Computed values

HfTaGe(001) surface (P4/nmm), 22.2 Å film by optB86b-vdW -> electronic density of states near the Fermi level (within about 0.2 eV) 0.784 states/eV per atom
Ag3Zn4Al4(100) surface (P-1), 4.7 Å film by HSEsol -> electronic density of states near the Fermi level (within about 0.2 eV) 0.277 states/eV per atom
Pd4Au2Cu5(100) surface (C2/m), 6.4 Å film by PBEsol (remark: doubtful) -> electronic density of states near the Fermi level (within about 0.2 eV) 0.498 states/eV per atom
Nb4Ru(001) surface (C2/m), 8.5 Å film by r2SCAN+SOC -> electronic density of states near the Fermi level (within about 0.2 eV) 0.925 states/eV per atom